Computed values

| Crystal | Case | Functional | Remark | Bader atomic charge q(Ta) in the electronic ground state [e] | Bader charge on Ta in the core-hole state, including the charge of the hole [e] |
|---|---|---|---|---|---|
| bare (110)-oriented tantalum surface | surface Ta atom (bonded to 10 Ta, and to Ta of the adsorbate; 0.3 Å below the adsorbate-free surface's top heavy atom) beside the adsorbed product of the step TaCl5 → TaCl4* + Cl*, coverage 0.81 × 10¹⁴ cm⁻² | r2SCAN on r2SCAN+rVV10 geometries | the product may have lower forms | -0.17 | -0.94 |